Computed values

| Formula | Symmetry | Method | Result |
|---|---|---|---|
| Al1 Y3 | Pm-3m | PBE | density 4.46 g/cm³; energy above competing phases 51 meV/atom; cohesive energy 4.19 eV/atom; states at Fermi level 1.30 per eV per atom |
| Li1 Na1 O4 S1 | I-4 | r2SCAN | computed band gap 6.59 eV |
| barite-type KClO<sub>4</sub> | - | DD-r2SCANH | excess of the least direct gap over the band gap by DD-r2SCANH 0.04 eV |
| Cd2 Fe2 O5 | Ima2 | r2SCAN+rVV10 | largest atomic moment 3.77 μB; magnetisation 0.00 T; lead of parallel spins over the best other order -299 meV per magnetic atom |
| Ag1 Cs1 Mn1 O3 | P2<sub>1</sub>/m | HSE06 | net magnetic moment 0.00 μB per atom |
| Hf1 Ir1 Pt2 | Cmcm | r2SCAN | formation energy -1.01 eV per atom |
| Cu1 F6 In1 | P312 | r2SCAN | density 5.01 g/cm³; energy above competing phases 20 meV/atom; cohesive energy 3.66 eV/atom |
| K1 O5 Ta1 Ti1 | P2<sub>1</sub>/m | r2SCAN+U | net magnetic moment 0.00 μB per atom |